Computed values

We ran rev-vdW-DF2 on SnWTe4 [P-6m2] and found that its density of states N(E) averaged over approximately EF ± 0.4 eV is 0.398 states/eV per atom.

We ran revPBE on TiTaNbC3 [P3m1] and found that its density of states N(E) averaged over approximately EF ± 0.4 eV is 0.330 states/eV per atom.

When Sn substituting for Bi in In2GaP2Bi [P3m1] (1 in 4) is calculated with DFT (PBEsol), the density of states N(E) averaged over approximately EF ± 0.4 eV is 0.096 states/eV per atom.

We ran WC on I at the Te position (I_Te) (next to 3 V) in WVS2Te2 [P3m1, no. 156] (1 in 8) (remark: doubtful) and found that its density of states N(E) averaged over approximately EF ± 0.4 eV is 0.339 states/eV per atom and its degree of spin polarisation around EF is -22.86 %.

When rock salt TaC [Fm-3m, no. 225] is calculated with optB88-vdW, the density of states N(E) averaged over approximately EF ± 0.4 eV is 0.321 states/eV per atom.

When ordered Hf0.2Ti0.8N [R-3m, no. 166] is calculated with r2SCAN+SOC, the density of states N(E) averaged over approximately EF ± 0.4 eV is 0.386 states/eV per atom.

We ran DFT (PBE) on As at the P position (AsP) (next to 2 Mo and 4 W) in TaWMo2P4 [Pmm2, no. 25] (under -0.8% of biaxial strain in the (001) plane (on the ordered crystal's own axes), 25% As) and found that its density of states N(E) averaged over approximately EF ± 0.4 eV is 0.381 states/eV per atom.

We ran DFT (PBEsol) on vanadium at the W position in ordered W0.25Mo0.75N [P-3m1, no. 164] (1 in 4) and found that its density of states N(E) averaged over approximately EF ± 0.4 eV is 0.420 states/eV per atom.

When Ga substituting for Si (next to 4 C) in Si2CGe [P3m1] (25% Ga) is calculated with SCAN, the density of states N(E) averaged over approximately EF ± 0.4 eV is 0.135 states/eV per atom.

When neutral Ge on the Si site (GeSi) (next to 5 Si and 5 W) in W3Ge2Si4 [Fmm2, no. 42] (27-atom cell) is calculated with vdW-DF, the density of states N(E) averaged over approximately EF ± 0.4 eV is 0.185 states/eV per atom.

When a neutral Nb vacancy (3-fold site) in Nb3AlC2 [P63/mmc] (48-atom cell) is calculated with DFT (PBEsol), the density of states N(E) averaged over approximately EF ± 0.4 eV is 0.304 states/eV per atom.

When C at the N position (CN) in Ga2NP [R3m, no. 160] (1 in 7) is calculated with DFT (PBEsol), the density of states N(E) averaged over approximately EF ± 0.4 eV is 0.102 states/eV per atom.